Simulation summary

1. wurtzite GaN in P63mc, interstitial Fe, charge +3, spin 5/2, about C3v symmetry, nucleus: Ga with 4 N at 1.93 to 2.05 Å, 3.99 Å from the atom with the most spin, mean of 3 alike: r2SCAN on HSE06 geometries ⁶⁹Ga quadrupole coupling constant 32.4 MHz, N↑ − N↓ in the atom's Voronoi cell 0.018 electrons